Calculated properties

Q: What does PBE0-D3(BJ)//ωB97X-D3(BJ) give for the process TaCl4(NC4H8)(g) + e⁻ → TaCl4(g) + NC4H8⁺(g, rearranged) + 2e⁻ (ligand: pyrrolidino) (remark: not checked against measurements)?
A: The thermodynamic threshold energy at 0 K is 8.55 eV.

Task: estimate the r²SCAN+rVV10 result for the reaction 1/2 Cl2(g) → Cl(surface) on initially bare Cu(100), after adsorbing 11.8 Cl per nm² (1.01 nm² cell) (remark: this method missed its lab check; a rebuilt layer, which a real surface needn't reach).
Answer: mean reaction energy between zero coverage and this coverage -1.86 eV and interval-averaged reaction energy (coverage from 7.9/nm² to the current coverage) -0.74 eV

Task: estimate the DFT (r2SCAN) result for the Si-Sn pair (Si_Hf–Sn_Hf) in monoclinic hafnium oxide (defect charge of 0) (remark: such values missed their lab check).
Answer: initial-state O 1s core-level binding energy shift relative to the pristine crystal for an atom 2.9 Å from the defect center 0.51 eV, initial-state O 1s core-level binding energy shift relative to the pristine crystal for an atom 3.0 Å from the defect center 0.14 eV, initial-state O 1s core-level binding energy shift relative to the pristine crystal for an atom 3.3 Å from the defect center -0.56 eV, initial-state O 1s core-level binding energy shift relative to the pristine crystal for an atom 3.6 Å from the defect center 0.25 eV, initial-state O 1s core-level binding energy shift relative to the pristine crystal for an atom 3.7 Å from the defect center -0.76 eV and initial-state O 1s core-level binding energy shift relative to the pristine crystal for an atom 4.2 Å from the defect center -0.71 eV

Task: estimate the r²SCAN+rVV10 result for the reaction O-H* + Zr(NMe2)4 → O-Zr(NMe2)3* + HNMe2 (Zr(NMe2)4 = tetrakis(dimethylamido)zirconium) at a full inhibitor layer of (dimethylamino)trimethylsilane (bound by SiMe3(NMe2) + H* → SiC3H9* + C2H7N; 3.0 per nm²), less one molecule per cell, on hydroxylated monoclinic ZrO2(-111), with 4.5 bridging OH per nm² (1.33 nm² cell) (remark: an unconfirmed saddle).
Answer: Bader charge on the reacting O atom in the transition state -1.29 e, Bader charge on the reacting H atom in the transition state 0.57 e, Bader charge on the reacting Zr atom in the transition state 2.40 e and Bader charge on the reacting N atom in the transition state -1.25 e

Task: estimate the r²SCAN+rVV10//rev-vdW-DF2 result for CH2NH(a) → CH2N(a) + H(a) on the Mo(321) facet (remark: not checked against measurements).
Answer: reaction energy with each species adsorbed separately -0.93 eV

Q: What does LC-ωPBE-D3(BJ)/SMD//B3LYP-D4 with no outer waters give for the ligand substitution [Fe(H2O)6]³⁺ + C2H6O7P2²⁻ → [Fe(C2H7O7P2)(OH)(H2O)4]⁺ + H2O in water (ligand, in any protonation state: 1-hydroxyethane-1,1-diphosphonate) (remark: the same calculation in ωB97M-V/SMD missed its lab check; the method's mean absolute error on like measurements is 8.8 log units)?
A: The log10 of the association constant at 25 °C is 24.7.

Task: estimate the r²SCAN-D4//ωB97X-D3(BJ) result for the gas-phase dissociative electron attachment e⁻ + SnF4(PMe3) → SnF3(PMe3) + F⁻ (remark: not checked against measurements).
Answer: thermodynamic threshold energy at 0 K 1.58 eV

Task: estimate the transition-state theory on HSE06-D3(BJ)//r²SCAN+rVV10 result for the reaction C (second layer) + Si (top layer) → C (top layer) + Si (second layer) (direct exchange between the top two layers; the two bonded atoms swap places directly, with no adatom or vacancy to help) on Cl-terminated Si(001)-(2×1) under +1.5% biaxial strain (2.44 nm² supercell) (remark: not checked against measurements).
Answer: log10 of the rate constant in s⁻¹ at 400 °C -7.9, log10 of the rate constant in s⁻¹ at 600 °C -3.1, log10 of the rate constant in s⁻¹ at 800 °C 0.0 and log10 of the rate constant in s⁻¹ at 1000 °C 2.1

Task: estimate the DFT (r2SCAN) result for an O dopant on a N site (O_N) in monoclinic ordered Ga0.125Al0.875N (Cm) (ordered alloy, Wyckoff 4b, NN: 3 Al + 1 Ga, d_avg = 1.90 Å) (remark: a lower state may be missing).
Answer: number of unpaired spins in charge state +1 0.0 and number of unpaired spins in charge state -1 0.0

Task: estimate the PBEsol ΔSCF on HSE06 geometries result for a Si atom (bonded to 2 N at 1.75 to 1.80 Å and 2 Si at 2.31 to 2.47 Å; 1.2 Å into the Si from the interface) in a stack of Si3N4 layer on the (001) surface of silicon (remark: atoms' shifts narrowly missed their lab check; one small model of the interface; the frozen core made Si's shifts 12% too large in test molecules).
Answer: ΔEB(Si 2p) referenced to the average line position inside the silicon 1.28 eV, initial-state component of the Si 2p chemical shift from the mean peak position inside the silicon 0.87 eV and final-state contribution to the Si 2p core-level shift relative to the mean line inside the silicon 0.41 eV

Q: What does ωB97M-V//ωB97X-D3(BJ) give for gaseous VCl3(SMe) (name: trichloro(methanethiolato)vanadium)?
A: The energy of the relaxed cation relative to the cation at the neutral geometry is -0.20 eV and the ΔE_relax (anion, neutral geometry → anion geometry) is -0.50 eV.

Task: estimate the RPBE//r²SCAN+rVV10 result for the reaction F(g) → F(surface) on TiN(111), with a full layer of O in the places of the next N, after adsorbing 12.9 F per nm² (0.93 nm² supercell) (remark: not checked against measurements; a rebuilt layer, which a real surface needn't reach).
Answer: mean reaction energy between zero coverage and this coverage -4.23 eV

Task: estimate the hybrid DFT (HSE06) result for the C-C pair (C_i–C_i) in diamond cubic silicon (Fd-3m) (charge -1, spin 1/2, about Cs symmetry, nucleus: Si with 1 C at 1.79 Å and 3 Si at 2.33 to 2.38 Å, 1.79 Å from the atom with the most spin).
Answer: net spin within the atom's Voronoi cell 0.014 electrons, Ns↑ − Ns↓ in the atom's PAW sphere -0.004 electrons, local p-channel spin population (PAW-sphere projection) -0.011 electrons and d contribution to the site's PAW-sphere spin magnetisation 0.013 electrons

Task: estimate the PBE0-D3(BJ)//ωB97X-D3(BJ) result for the gas-phase dissociative electron attachment e⁻ + n-C3F7I → n-C3F7⁻ + I (parent molecule: heptafluoro-1-iodopropane) (remark: not checked against measurements).
Answer: thermodynamic threshold energy at 0 K 0.37 eV

Q: What does DFT (r2SCAN) give for O_i diffusion in β-silicon nitride (P6_3/m) (path: the lowest for long-range travel along one line, charge 0) (remark: not checked against measurements)?
A: The migration barrier is 1.11 eV, the migration volume (positive if pressure raises the barrier) is 2.0 Å^3, the rate of change of the diffusion barrier with equibiaxial tensile strain in the (001) plane is -29 meV/%, the minimum strain derivative of the migration barrier over orientations, uniaxial stress along [100] (tensile strain positive) is -36 meV/% and the max. dE_m/dε over orientations (uniaxial stress ∥ [100], tensile ε > 0) is 41 meV/%.

Task: estimate the HISS result for regular Hf-O bonding site near the all-amorphous interface of HfO2 on InGa3Zn2O8 (3.0 Å into the amorphous HfO2 from interface 1, total charge 0, reaction: Hf-O + H2O → Hf-OH + H-O) (remark: one path at one site in one model; a route with other bond changes is lower; an end point may not be fully relaxed; may include a change elsewhere in the stack; the products have a lower arrangement; not checked against measurements).
Answer: reverse barrier 0.70 eV

Task: estimate the HISS result for an In dangling bond (backed by two As and one O) with added F near the interface of HfO2 on In-terminated InAs(001) (0.2 Å into the InAs from interface 1, the upper cation-terminated (001) face of InAs against HfO2) (remark: one site in one model; the site was built around H, so may be tight; a lower structure may be missing; the passivant also bonds to other atoms; not checked against measurements).
Answer: binding energy of F relative to a free F atom (positive if bound), charge state 0 before and after binding 5.09 eV, F BE w.r.t. isolated atom (Fermi level at InAs VB maximum, positive = bound) 3.89 eV, energy released on binding a free F atom with the Fermi level in the middle of the InAs band gap 4.17 eV and binding energy with respect to free atomic fluorine for a Fermi level at the InAs conduction-band edge (positive means favourable) 4.44 eV

Task: estimate the DFT (r2SCAN) result for interstitial O in amorphous In-Ga-Zn oxide (In:Ga:Zn = 5:1:3) (at a site where it rests at charge 0 as a peroxide ion, with O bonded to Zn at 2.02 Å, Zn at 2.03 Å, In at 2.40 Å, and O bonded to In at 2.13 Å, In at 2.14 Å, Fermi level at the conduction band minimum, against ½O2) (remark: a learned potential made the glass; not checked against measurements, and a related check on crystals missed; one site in one model; includes a lasting rearrangement of the glass).
Answer: E_form, charge state -2 -0.37 eV

Q: What does harmonic transition-state theory on optB88-vdW//rev-vdW-DF2 give for the reaction Al(N(CH3)2)(iPr-amd)* → Al(N(CH3)2)* + iPr-amd* on Al/Co-terminated CoAl(110) (iPr-amd: N,N'-diisopropylacetamidinate) (remark: the same calculation in rev-vdW-DF2 missed its lab check on barriers; the program warned about an electronic state)?
A: The log10(kf/s⁻¹) at 200 °C is 0.8, the log10(kf/s⁻¹) at 300 °C is 2.9, the log10(kf/s⁻¹) at 400 °C is 4.3 and the log10(k_rev/s⁻¹) at 300 °C, per site at unit coverages is 8.1.

Task: estimate the DD-PBE0 on HSE06 geometries result for interstitial Ag in α-quartz SiO2 (P3221) (charge 0, spin 1/2, about C2 symmetry) (remark: this charge is never the stable one).
Answer: sum of Ag atomic spin populations 0.35 electrons, sum of O atomic spin populations 0.45 electrons and sum of Si atomic spin populations 0.20 electrons

Q: What does DFT-PBEsol give for atomic O_ads on the (111) face of cubic Rh (rhodium) (Fm-3m) (stepped (557) face without reconstruction, close-packed A ledges with square microfacets, 13.1 Å terrace width, one O adatom per 8.0 Å of ledge, occupying an fcc hollow midway between ledges and binding 3 terrace Rh atoms) (remark: converged only to about 0.04 eV)?
A: The change in work function (Φ − Φ_clean) is 0.14 eV.

Task: estimate the optB88-vdW//rev-vdW-DF2 result for the reaction CH3NC(CH2)NCH2* + O* → CH3NC(CH2)NCH* + OH* on Ru(10-11) (remark: not checked against measurements).
Answer: reaction energy with each species adsorbed separately 0.37 eV

Q: What does DFT (r2SCAN) give for a Ga atom (bonded to 4 O; 3.41 Å from the defect) at an O vacancy holding one H (charge +1; as H on metal; the missing O was bonded to 2 Ga and 2 Zn; nearest metals Zn at 1.6 Å, Zn at 2.2 Å, Ga at 2.3 Å, Ga at 2.6 Å and Ga at 3.5 Å) in melt-quenched amorphous InGaZnO4 (quench rate 3 K/ps) (remark: such values missed their lab check; a learned potential made the glass)?
A: The gallium-71 quadrupolar coupling C_Q is 8.3 MHz and the asymmetry parameter of the nuclear quadrupole interaction is 0.72.

Q: What does r²SCAN ΔSCF on r²SCAN+rVV10 geometries give for a C atom (bonded to 3 H and N; one of 6 alike) of intact adsorbed SiH(NMe2)3 on amorphous Al2O3 with 7.2 OH per nm² (coverage 0.90 per nm²) (remark: not checked against measurements; one small patch, and a learned potential made the glass; the surface is metastable, as it has a lower form)?
A: The ΔBE(C 1s) vs. C bonded to 3 H and N in SiH(NMe2)3(g) is 0.16 eV, the initial-state term of the carbon 1s core-level shift (CLS), taking carbon bonded to 3 H and N in an isolated SiH[N(CH₃)₂]₃ molecule as zero is 1.07 eV and the final-state (screening) part of the C 1s shift (relative to C bonded to 3 H and N in gaseous SiH(NMe2)3) is -0.91 eV.

Q: What does B2GP-PLYP-D3(BJ)//ωB97X-D3(BJ) give for the gas-phase dissociative electron attachment e⁻ + SnMe(NH2)2 → SnMe(NH2) + NH2⁻ (remark: not checked against measurements)?
A: The thermodynamic threshold energy at 0 K is 0.90 eV.

Q: What does r²SCAN-D4//ωB97X-D3(BJ) give for the gas-phase dissociation Me-amd → CH3NCNCH3 + CH3 (parent molecule: the neutral radical of the N,N'-dimethylacetamidinato ligand) (remark: not checked against measurements)?
A: The BDE at 0 K is 1.06 eV.

Task: estimate the harmonic transition-state theory on rev-vdW-DF2 result for the surface reaction TiBr4(ads) + AlCl2(ads) → AlBrCl2(ads) + TiBr3(ads) on Al-terminated Al3Ti(110) (remark: this method missed its lab check on barriers; the program warned about an electronic state).
Answer: 200 °C forward rate constant per site at unit coverages, log10(k/s⁻¹) 9.7, 300 °C forward rate constant per site at unit coverages, log10(k/s⁻¹) 10.1, 400 °C forward rate constant per site at unit coverages, log10(k/s⁻¹) 10.5 and log10(k_rev/s⁻¹) at 300 °C, per site at unit coverages 10.4

Q: What does CCSD(T)//ωB97X-D3(BJ) give for the reaction RuOF4(g) → RuF4(g) + O(g) (remark: not checked against measurements; some of this molecule's thresholds have a large triples correction)?
A: The BDE at 0 K is 3.54 eV.

Q: What does LDA on r²SCAN+rVV10 geometries give for Yb substituting for Li at a (11-20)-oriented 180° domain wall in R3c LiNbO3 (Y wall, defect charge +2, fractional position (0.25, 0.25, 0.25) in the non-polar parent's rhombohedral cell, areal density one defect per 82 Å²) (remark: not checked against measurements; uncorrected for its images' field, which can attract the wall)?
A: The defect–domain-wall binding energy (positive = attractive) is 0.014 eV and the defect energy offset between the two domains, magnitude is 0.003 eV.

Q: What does r²SCAN+rVV10 give for the tetragonal polymorph of ZrO2 (P42/nmc) with cerium replacing 25% of the host cations (fully relaxed, single Zr24Ce8O64 SQS)?
A: The mean qB(Ce) is 2.41 e, the mean qB(Zr) is 2.69 e and the mean qB(O) is -1.31 e.

Q: What does transition-state theory on optB88-vdW//r²SCAN+rVV10 give for the reaction [S]* + Hf(NMe2)4 → NMe2* + [S]Hf(NMe2)3* (Hf(NMe2)4 = tetrakis(dimethylamido)hafnium) at a full inhibitor layer of butanethiol (bound by BuSH → C4H9* + S* + ½ H2; 2.7 per nm²) on bare (110) face of tungsten (in-plane cell area 1.48 nm², pressure of the gas 10 Pa) (remark: not checked against measurements; from a constrained structure, not a true saddle; the product can fall back, so it assumes a further step that takes 1 s; the separated products may be too high; with estimated vibrations)?
A: The log10 of the net rate per site in s⁻¹ at 150 °C, ignoring competing reactions is -15.1, the log10 of the net rate per site in s⁻¹ at 250 °C, ignoring competing reactions is -16.0 and the log10 of the net rate per site in s⁻¹ at 350 °C, ignoring competing reactions is -16.6.

Task: estimate the r²SCAN-D4//ωB97X-D3(BJ) result for the gas-phase ion-pair formation e⁻ + AlF3(OMe2) → AlF2(OMe2)⁺ + F⁻ + e⁻ (remark: not checked against measurements).
Answer: thermodynamic threshold energy at 0 K 9.85 eV